First-principles data

Within r2SCAN, an ordered alloy with nitrogen at a site fraction x = 1/16 on the carbon sublattice of C (space group Fd-3m) (electrically neutral R3m cell of C$_{15}$N, shear loading along [11-2] on (111), fully relaxed apart from the imposed shear) (remark: the cell distorts with no load, and only one orientation of that was followed) is found to have a separation of the carbon–nitrogen neighbours most extended by the load when sheared to 0% strain of 1.474 Å, a separation of the carbon–nitrogen neighbours most extended by the load when sheared to 1.4% strain of 1.480 Å, a separation of the carbon–nitrogen neighbours most extended by the load when sheared to 3.5% strain of 1.490 Å, a separation of the carbon–nitrogen neighbours most extended by the load when sheared to 5.2% strain of 1.499 Å, a separation of the carbon–nitrogen neighbours most extended by the load when sheared to 6.1% strain of 1.505 Å and a separation of the carbon–nitrogen neighbours most extended by the load when sheared to 7% strain of 1.510 Å.

gaseous AlHFCl (name: chlorofluorohydridoaluminium) was studied in binary-encounter-Bethe (BEB) theory on Hartree-Fock orbitals with an ωB97M-V threshold (remark: not checked against measurements), where its σ$_{ion}$ (total, electron impact, 15 eV) equals 0.557 Å², its σ$_{ion}$ (total, electron impact, 20 eV) equals 2.10 Å², its σ$_{ion}$ (total, electron impact, 30 eV) equals 4.40 Å², its σ$_{ion}$ (total, electron impact, 50 eV) equals 6.27 Å², its σ$_{ion}$ (total, electron impact, 70 eV) equals 6.71 Å² and its σ$_{ion}$ (total, electron impact, 100 eV) equals 6.57 Å².

Mg$_4$Ir$_7$As$_6$ (space group Im-3m) (relaxed using the r2SCAN functional) was studied in r2SCAN+SOC, where its Fermi velocity averaged over the Fermi surface equals 3.64 ×10⁵ m/s.

An O atom (bonded to 1 In, 1 Ga and 1 Zn; 3.15 Å from the defect) at interstitial H (charge -1; as a hydroxyl; nearest metals Ga at 2.4 Å, Zn at 2.5 Å, Zn at 2.6 Å, Ga at 2.8 Å and Ga at 3.0 Å) in amorphous In-Ga-Zn-O (In:Ga:Zn = 1:1:4) was studied in r2SCAN (remark: not checked against measurements; a learned potential made the glass; it may ionize in a larger cell; metals trap two of the electrons, and in HSE06 such forms are almost never as stable as charge +1; without the cell's charged background, about 0.2 eV higher per unit of positive charge; with the core hole its sign may differ), where its initial-state oxygen 1s core-electron binding energy minus its mean value in the film without defects equals -0.18 eV and its change in the atom's initial-state O 1s binding energy on introducing the defect equals 0.03 eV.

InGaZnO$_4$ (space group R3m) with 6.25% Ti substitution on the Zn sublattice (7.7×10²⁰ cm⁻³) (host crystal with unmixed Ga and Zn layers at its undoped r2SCAN lattice constants, regularly spaced neutral dopants, without spin-orbit effects) was studied in r2SCAN (remark: the same calculation in HSE06 missed its lab check), where its free-carrier optical mass for light polarised along c (rigid-band host, equal electron concentration) equals 0.606 m₀ and its m$_{opt}$,⊥c (undoped host, RBA, matched electron concentration) equals 0.458 m₀.

A vacancy of Si in β-Si3N4 (space group P63/m) (charge -3, spin 1/2, about Cs symmetry, nucleus: N with 2 Si at 1.65 to 1.66 Å, with the most spin) was studied in PBEsol on HSE06 geometries, where its isotropic part of the nitrogen-14 hyperfine tensor equals 17.4 MHz, its b(¹⁴N) in A∥ = a + 2b equals 29.6 MHz, its ¹⁴N nuclear quadrupole coupling constant equals 3.94 MHz and its net unpaired spin inside the atomic Voronoi polyhedron equals 0.607 electrons.

Within ωB97M-V//PBE0-D3(BJ), the gas-phase reaction cyclo[CH(CH2CH3)CH2CH2CH2CH2CH2] → cyclo[CH(CH2CH3)CH2CH2CH2CHCH] + H2 (remark: not checked against measurements) is found to have a reaction enthalpy at 298 K of 124.4 kJ mol⁻¹.

Within PBE0-D3(BJ) on r2SCAN+rVV10 geometries, the reaction Si-C + HCl → Si-Cl + H-C of one molecule with one Si-C bond in organosilicate glass (SiCOH) with CH2 as a quarter of its bridges (modelled as Si32C16O48H32) (at one 1.87 Å bond picked for a low transition state, with the attacked Si bonded to 2 O and 2 C, and the leaving C to 2 H and 2 Si at angles of 109°, 110° and 111° to the bond) (remark: barely checked against measurements; the glass is a bond-switching model; probably about 0.2 eV too low, to judge by coupled cluster on molecules) is found to have a relative TS energy ΔE$_{TS}$ (w.r.t. the gas-phase reactant and guest-free glass) of 1.27 eV and a transition-state energy above the molecule's lowest state beside the bond of 1.77 eV.

Within transition-state theory on rev-vdW-DF2//r2SCAN+rVV10, the reaction MoO2Cl2 → MoO2Cl* + Cl* at a full inhibitor layer of hexamethyldisilazane (bound by SiMe3(NHSiMe3) → SiC3H10N* + SiC3H9*; 1.3 per nm²) on bare Mo(110) (1.54 nm² cell, gas at 10 Pa) (remark: not checked against measurements; an unconfirmed saddle; the inhibitors move aside, over an unknown barrier; with estimated vibrations) is found to have a log10 of the backward rate constant (s⁻¹) at 400 °C of 10.4 and a log10 of the reaction probability per impingement at T = 400 °C of 0.0.

the dissociative ionization channel Co(allyl)(g) + e⁻ → Co⁺(g) + allyl(g) + 2 e⁻ was studied in CCSD(T)//ωB97X-D3(BJ) (remark: not checked against measurements), where its 0 K thermochemical limit for the reaction equals 9.56 eV.

Within ωB97M-V//ωB97X-D3(BJ), gaseous WF4(OEt) (name: ethoxotetrafluorotungsten) (remark: not checked against measurements) is found to have an adiabatic electron affinity of 1.78 eV.

Within ωB97M-V//r2SCAN+rVV10, the reaction Ga* + 3 F* + SiCl4(g) → Ga vacancy + GaF2Cl(g) + SiFCl3(g) at a top Ga atom (originally bonded to 3 F and 2 O) on F-terminated β-Ga$_2$O$_3$(010) (11.6 F/nm²) (1.37 nm² slab cell) (remark: r2SCAN+rVV10 missed its lab check on which materials etch; the surface is metastable, as it has a lower form) is found to have an energy change of the overall reaction per etched atom of 3.95 eV.

the TS of the protolysis PtCl2(CO)2(g) + CH3CH(CH3)OH(g) → Pt(CH3CH(CH3)O)Cl(CO)2(g) + HCl(g) (elementary reaction 1 of 2 in the spin-singlet route) was studied in ωB97X-D3(BJ), where its H–Cl distance (bond formed in the reaction) equals 2.03 Å and its MBO(H–Cl) for the bond formed during the reaction equals 0.17.

the gas-phase dissociative electron attachment e⁻ + Ga(allyl)2 → Ga(allyl)⁻ (rearranged) + allyl was studied in CCSD(T)//ωB97X-D3(BJ) (remark: not checked against measurements), where its 0 K thermochemical limit for the reaction equals 0.63 eV.

(Mg, W) co-doped monoclinic Hf$_{0.5}$Zr$_{0.5}$O$_2$ (P21/c) with 3.12% Mg and 3.12% W on the cation sites (fully relaxed, single Hf$_{15}$Zr$_{15}$MgWO$_{64}$ SQS) was studied in HSE06 (remark: not checked against measurements), where its shortest cell edge in the pseudocubic setting equals 5.131 Å, its intermediate-length cell edge in the pseudocubic setting equals 5.171 Å and its longest pseudocubic lattice constant equals 5.309 Å.

the reaction CH* → C* + H* on Si-terminated NbSi$_2$(10-12) was studied in RPBE//rev-vdW-DF2, where its E$_{TS}$ − E$_{IS}$, with the adsorbed reactant as initial state equals 1.64 eV.

the reaction ZrCl$_4$(AsH$_3$)(g) + e⁻ → ZrCl$_4$(g) + AsH$_3$⁺(g) + 2e⁻ was studied in ωB97M-V//ωB97X-D3(BJ) (remark: not checked against measurements), where its 0 K thermochemical limit for the reaction equals 10.00 eV.

the gas-phase dissociative electron attachment e⁻ + WF → W + F⁻ was studied in ωB97M-V//ωB97X-D3(BJ) (remark: not checked against measurements; a ground state's spin is unsure), where its 0 K thermochemical limit for the reaction equals 2.12 eV.

PF$_3$-covered Si-terminated MnP-type RhSi(011) (cell setting b < a < c) (slab cell with a surface area of 1.58 nm²) was studied in optB88-vdW//rev-vdW-DF2 (remark: not checked against measurements), where its average adsorption energy per adsorbate at a coverage of 4.4 nm⁻² (negative if bound) equals -1.08 eV and its average adsorption energy per adsorbate at a coverage of 5.1 nm⁻² (negative if bound) equals -1.04 eV.

A surface O atom (bonded to 3 Ir, and to Al of the adsorbate; 0.1 Å above the adsorbate-free surface's top heavy atom) beside intact adsorbed AlCl3 on Ir(111)-(2×2) with 0.25 ML of O in fcc sites (θ = 0.98 nm⁻²) was studied in PBEsol ΔSCF on r2SCAN+rVV10 geometries (remark: its lab check passed, but had no case like this), where its O 1s BE (vs. E$_F$, one-point calibration to experiment) equals 530.85 eV.

the isolated Ru adatom on Ni(111) at an A step (square microfacet) was studied in RPBE (remark: the same calculation in r2SCAN+rVV10 missed its lab check on metal adatoms), where its ΔE$_{ads}$ at the bottom of the step, from the free atom (negative for exothermic adsorption) equals -4.932 eV.

Within LAK, LaAlGe (space group I4$_1$md) (relaxed using the r2SCAN functional) is found to have a resistivity–mean free path product for transport along a, constant-λ approximation of 117 ×10⁻¹⁶ Ω m², a ρ₀λ product along c (constant mean free path approximation) of 161 ×10⁻¹⁶ Ω m² and a ρλ (constant λ, from direction-averaged σ) of 128 ×10⁻¹⁶ Ω m².

The reaction [C6H13S]* + HfCp(NMe2)3 → NMe2* + [C6H13S]Hf(C5H5)(NMe2)2 (HfCp(NMe2)3 = (cyclopentadienyl)tris(dimethylamido)hafnium) at a full inhibitor layer of hexanethiol (bound by HexSH → C6H13S* + ½ H2; 5.7 per nm²) on clean Ru(0001) (in-plane cell area 1.57 nm²) was studied in r2SCAN+rVV10 (remark: not checked against measurements; from a constrained structure, not a true saddle), where its transition-state energy referenced to the reactants at infinite separation equals 8.70 eV and its barrier height measured from the adsorbed state equals 9.18 eV.

An O atom (bonded to 1 In, 1 Ga and 1 Zn; 3.69 Å from the defect) at interstitial H (charge -1; as a hydroxyl; nearest metals Ga at 2.5 Å, Ga at 2.6 Å, Zn at 2.6 Å, In at 2.7 Å and Ga at 2.8 Å) in amorphous InGaZnO$_4$ quenched at 270 K/ps was studied in HSE06 on r2SCAN geometries (remark: such values missed their lab check; a learned potential made the glass; it may ionize in a larger cell; metals trap two of the electrons, and in HSE06 such forms are almost never as stable as charge +1; includes a lasting rearrangement of the glass), where its ¹⁷O QCC (C_Q) equals -4.42 MHz.